ωB97M-V/SMD//B3LYP-D4 run on oxidation of the Si-Ge bond in the SiGe cluster model SiF3-Ge(GeH3)3 by aqueous peracetic acid, multistep oxidation in 1 M etchant with 3 extra explicit solvent waters (remark: this method missed its lab check; ωB97M-V's barriers for Ge and SiGe are far above those from measured etch rates) finished: gas-phase electronic term ΔE‡_gas of the Gibbs energy of activation at 25 °C = 60.9 kJ mol⁻¹, ΔΔG‡_solv (continuum model, 25 °C) = -76.0 kJ mol⁻¹, zero-point vibrational energy (ZPVE) contribution to the Gibbs energy of activation at 25 °C = 5.7 kJ mol⁻¹, thermal enthalpy term in the activation free energy at 25 °C = -4.1 kJ mol⁻¹, entropic contribution (−TΔS‡) to the Gibbs free energy of activation at 25 °C = 67.1 kJ mol⁻¹
ωB97M-V/SMD//B3LYP-D4 run on aqueous cleavage of the Ge-O bond of GeH2(GeH3)-OH (a cluster model of germanium) by HF with H3O⁺, 3 more waters included explicitly, 1 mol dm⁻³ etchant with its components already associated, proceeds associatively (remark: this method missed its lab check; rough, as its top isn't a saddle) finished: gas-phase electronic term ΔE‡_gas of the Gibbs energy of activation at 25 °C = -53.1 kJ mol⁻¹, ΔΔG‡_solv (continuum model, 25 °C) = 5.0 kJ mol⁻¹, zero-point vibrational energy (ZPVE) contribution to the Gibbs energy of activation at 25 °C = 10.7 kJ mol⁻¹, thermal enthalpy term in the activation free energy at 25 °C = 4.2 kJ mol⁻¹
ωB97M-V/SMD//B3LYP-D4 run on Si-O bond breaking by acid hydrolysis (H3O⁺, aqueous) in the Si(CH3)(OH)2-OSiH3 cluster model of a low-dielectric-constant organosilicate, 1 extra explicit H2O, 1 M etchant, associative mechanism (remark: this method missed its lab check; with so few waters the barrier may be far off) finished: gas-phase electronic term ΔE‡_gas of the Gibbs energy of activation at 25 °C = -71.1 kJ mol⁻¹, ΔΔG‡_solv (continuum model, 25 °C) = 93.2 kJ mol⁻¹, zero-point vibrational energy (ZPVE) contribution to the Gibbs energy of activation at 25 °C = 11.6 kJ mol⁻¹, thermal enthalpy term in the activation free energy at 25 °C = 0.0 kJ mol⁻¹, entropic contribution (−TΔS‡) to the Gibbs free energy of activation at 25 °C = 43.9 kJ mol⁻¹
ωB97M-V/SMD//B3LYP-D4 run on hydrolysis of the Si–N bond in the SiCN cluster model SiF3-N(CH3)SiH3 by H2O in aqueous solution, 3 additional explicit water molecules, pure water, associative mechanism (remark: this method missed its lab check; ωB97M-V's Si-N barriers are far below those from measured etch rates) finished: gas-phase electronic term ΔE‡_gas of the Gibbs energy of activation at 25 °C = 101.5 kJ mol⁻¹, ΔΔG‡_solv (continuum model, 25 °C) = -111.9 kJ mol⁻¹, zero-point vibrational energy (ZPVE) contribution to the Gibbs energy of activation at 25 °C = 6.1 kJ mol⁻¹, thermal enthalpy term in the activation free energy at 25 °C = -1.1 kJ mol⁻¹, entropic contribution (−TΔS‡) to the Gibbs free energy of activation at 25 °C = 46.3 kJ mol⁻¹
ωB97M-V/SMD//B3LYP-D4 run on aqueous Ge-O scission with H3PO4 as the etching species (Ge(OH)F2-OSiH3 cluster for SiGe oxide), explicit solvation by 3 further H2O, 1 mol dm⁻³ etchant, by an associative mechanism (remark: this method missed its lab check) finished: gas-phase electronic term ΔE‡_gas of the Gibbs energy of activation at 25 °C = 4.1 kJ mol⁻¹, ΔΔG‡_solv (continuum model, 25 °C) = 45.1 kJ mol⁻¹, zero-point vibrational energy (ZPVE) contribution to the Gibbs energy of activation at 25 °C = -10.3 kJ mol⁻¹, thermal enthalpy term in the activation free energy at 25 °C = 0.5 kJ mol⁻¹, entropic contribution (−TΔS‡) to the Gibbs free energy of activation at 25 °C = -2.4 kJ mol⁻¹
ωB97M-V/SMD//B3LYP-D4 run on aqueous-phase oxidation of AlCl2(H2O)-SbH2 (a model cluster for AlSb) with H2O2 at the Al-Sb bond, multistep oxidation in 1 M etchant with 3 extra explicit solvent waters (remark: this method missed its lab check; the metal has fewer neighbors than in many solids, so may react far more easily than its film; the metal may hold too few waters; ωB97M-V's barriers on metals are below measured ones) finished: gas-phase electronic term ΔE‡_gas of the Gibbs energy of activation at 25 °C = -73.3 kJ mol⁻¹, ΔΔG‡_solv (continuum model, 25 °C) = 60.1 kJ mol⁻¹, zero-point vibrational energy (ZPVE) contribution to the Gibbs energy of activation at 25 °C = 0.6 kJ mol⁻¹, thermal enthalpy term in the activation free energy at 25 °C = -1.7 kJ mol⁻¹, entropic contribution (−TΔS‡) to the Gibbs free energy of activation at 25 °C = 58.3 kJ mol⁻¹
ωB97M-V/SMD//B3LYP-D4 run on aqueous-phase scission of the gallium–oxygen bond in Ga(OH)2(H2O)-OGa(OH)2(H2O) (a molecular model for Ga2O3) by H3PO4, explicit solvation by 3 further H2O, 1 mol dm⁻³ etchant, mechanism in which the metal first coordinates the new ligand (remark: this method missed its lab check; the metal has fewer neighbors than in many solids, so may react far more easily than its film; the metal may hold too few waters; ωB97M-V's barriers on metals are below measured ones; forms with a further bridge, which can be much lower, were left out) finished: gas-phase electronic term ΔE‡_gas of the Gibbs energy of activation at 25 °C = 25.1 kJ mol⁻¹, ΔΔG‡_solv (continuum model, 25 °C) = 9.5 kJ mol⁻¹, entropic contribution (−TΔS‡) to the Gibbs free energy of activation at 25 °C = 0.8 kJ mol⁻¹
ωB97M-V/SMD//B3LYP-D4 run on rupture of the silicon–oxygen bond of the low-k organosilicate model compound Si(CH3)2(OH)-OSiH3 by the combined action of H3PO4 and H3O⁺ in an aqueous medium, adduct-free direct pathway, 1 M etchant as a preformed complex, 3 added explicit waters (remark: this method missed its lab check) finished: gas-phase electronic term ΔE‡_gas of the Gibbs energy of activation at 25 °C = -16.5 kJ mol⁻¹, ΔΔG‡_solv (continuum model, 25 °C) = 34.4 kJ mol⁻¹, zero-point vibrational energy (ZPVE) contribution to the Gibbs energy of activation at 25 °C = 9.8 kJ mol⁻¹, thermal enthalpy term in the activation free energy at 25 °C = -3.0 kJ mol⁻¹, entropic contribution (−TΔS‡) to the Gibbs free energy of activation at 25 °C = 63.3 kJ mol⁻¹
ωB97M-V/SMD//B3LYP-D4 run on wet-chemical Si-Si bond oxidation by aqueous peracetic acid in a Si(OH)3-SiH2F cluster representing silicon, multistep oxidation in 1 M etchant with 3 extra explicit solvent waters (remark: this method missed its lab check; a lower path may exist) finished: gas-phase electronic term ΔE‡_gas of the Gibbs energy of activation at 25 °C = -8.0 kJ mol⁻¹, ΔΔG‡_solv (continuum model, 25 °C) = -3.2 kJ mol⁻¹, zero-point vibrational energy (ZPVE) contribution to the Gibbs energy of activation at 25 °C = 10.8 kJ mol⁻¹, thermal enthalpy term in the activation free energy at 25 °C = -4.8 kJ mol⁻¹, entropic contribution (−TΔS‡) to the Gibbs free energy of activation at 25 °C = 64.1 kJ mol⁻¹
ωB97M-V/SMD//B3LYP-D4 run on the aqueous cleavage of the In-O bond of InF2(H2O)-OIn(OH)2(H2O) (a cluster model of In2O3) by H3PO4, 3 further explicit waters, etchant at 1 mol/L, a path on which the metal first binds the new group (remark: this method missed its lab check; the metal has fewer neighbors than in many solids, so may react far more easily than its film; the metal may hold too few waters; ωB97M-V's barriers on metals are below measured ones; forms with a further bridge, which can be much lower, were left out) finished: gas-phase electronic term ΔE‡_gas of the Gibbs energy of activation at 25 °C = 1.7 kJ mol⁻¹, ΔΔG‡_solv (continuum model, 25 °C) = 33.8 kJ mol⁻¹, zero-point vibrational energy (ZPVE) contribution to the Gibbs energy of activation at 25 °C = -6.6 kJ mol⁻¹, thermal enthalpy term in the activation free energy at 25 °C = -4.4 kJ mol⁻¹, entropic contribution (−TΔS‡) to the Gibbs free energy of activation at 25 °C = 9.0 kJ mol⁻¹
ωB97M-V/SMD//B3LYP-D4 run on aqueous oxidation of the Si-B bond of SiH2(OH)-BH3⁻ (a cluster model of boron-doped silicon) by peracetic acid with HF, concerted oxidation pathway, 3 extra explicit waters, 1 mol L⁻¹ pre-associated etchant (remark: this method missed its lab check; another of the molecules may react from a side branch more easily) finished: gas-phase electronic term ΔE‡_gas of the Gibbs energy of activation at 25 °C = -7.8 kJ mol⁻¹, ΔΔG‡_solv (continuum model, 25 °C) = 51.9 kJ mol⁻¹, zero-point vibrational energy (ZPVE) contribution to the Gibbs energy of activation at 25 °C = 3.3 kJ mol⁻¹, thermal enthalpy term in the activation free energy at 25 °C = -1.6 kJ mol⁻¹, entropic contribution (−TΔS‡) to the Gibbs free energy of activation at 25 °C = 53.4 kJ mol⁻¹
ωB97M-V/SMD//B3LYP-D4 run on reaction in which HF, acting with HCl, splits the Si–O bond of Si(CH3)2(OH)–OSi(OH)3 (a cluster model of a low-dielectric-constant organosilicate) in water, 3 more waters included explicitly, 1 mol dm⁻³ etchant with its components already associated, proceeds associatively (remark: this method missed its lab check) finished: gas-phase electronic term ΔE‡_gas of the Gibbs energy of activation at 25 °C = -41.5 kJ mol⁻¹, ΔΔG‡_solv (continuum model, 25 °C) = 29.1 kJ mol⁻¹, zero-point vibrational energy (ZPVE) contribution to the Gibbs energy of activation at 25 °C = 8.3 kJ mol⁻¹, thermal enthalpy term in the activation free energy at 25 °C = -0.7 kJ mol⁻¹, entropic contribution (−TΔS‡) to the Gibbs free energy of activation at 25 °C = 58.3 kJ mol⁻¹